DFT results

* PtGe2 [Pnnm]: DFT (r2SCAN) bulk resistivity at room temperature 27.6 micro-ohm cm [measured: resistivity = 28.2 μΩ cm]